Simulation summary

crystal; space group; functional; valence spin splitting [meV]; valence spin splitting coefficient α [eV Å]; conduction spin splitting [meV]; conduction spin splitting coefficient α [eV Å]
Rb2LiAl3H12; R-3m; r2SCAN with spin–orbit coupling; 0.00; 0.00; 0.00; 0.00
C20H14I2N4O2; P-1; r2SCAN with spin–orbit coupling; 0.00; 0.00; 0.00; 0.00